1. ThOsSi3 [I4mm]: DFT (r2SCAN) average Bader volume per Th atom 21.0 Å3, average Bader volume per Os atom 23.8 Å3, average Bader volume per Si atom 14.9 Å3
2. Y2Ir5B4 [Fmmm]: DFT (r2SCAN) average Bader volume per Y atom 14.2 Å3, average Bader volume per Ir atom 18.4 Å3, average Bader volume per B atom 7.8 Å3
3. Y4Te3Se [R-3m]: r2SCAN+rVV10 average Bader volume per Y atom 17.0 Å3, average Bader volume per Te atom 40.2 Å3, average Bader volume per Se atom 32.1 Å3
4. Yb2Ru3RhSi4 [P-4m2]: DFT (r2SCAN) average Bader volume per Yb atom 15.1 Å3, average Bader volume per Ru atom 19.5 Å3, average Bader volume per Rh atom 19.5 Å3, average Bader volume per Si atom 14.1 Å3
5. SrTiSi2O7 [C2]: DFT (r2SCAN) average Bader volume per Sr atom 15.7 Å3, average Bader volume per Ti atom 7.1 Å3, average Bader volume per Si atom 2.8 Å3, average Bader volume per O atom 14.6 Å3
6. C4H9NO3 [P212121]: r2SCAN+rVV10 average Bader volume per C atom 6.8 Å3, average Bader volume per H atom 4.5 Å3, average Bader volume per O atom 16.9 Å3, average Bader volume per N atom 13.8 Å3
7. In3PaF8 [Pm-3m]: DFT (r2SCAN) average Bader volume per In atom 28.4 Å3, average Bader volume per Pa atom 15.0 Å3, average Bader volume per F atom 15.3 Å3
8. CsRbHgCl4 [P2_1/m]: r2SCAN+rVV10 average Bader volume per Cs atom 38.7 Å3, average Bader volume per Rb atom 28.2 Å3, average Bader volume per Hg atom 23.9 Å3, average Bader volume per Cl atom 34.2 Å3
9. Cu2AsO4 [I4_1/amd]: r2SCAN+U average Bader volume per Cu atom 10.4 Å3, average Bader volume per As atom 7.9 Å3, average Bader volume per O atom 12.3 Å3
10. Ti2Nb6Pt [C2/m]: DFT (r2SCAN) average Bader volume per Ti atom 11.6 Å3, average Bader volume per Nb atom 18.0 Å3, average Bader volume per Pt atom 24.4 Å3
11. Mn7CrO16 [P2/m]: r2SCAN+U average Bader volume per Mn atom 6.8 Å3, average Bader volume per Cr atom 6.9 Å3, average Bader volume per O atom 13.1 Å3
12. MgCu4 [I4/m]: DFT (r2SCAN) average Bader volume per Mg atom 5.2 Å3, average Bader volume per Cu atom 14.5 Å3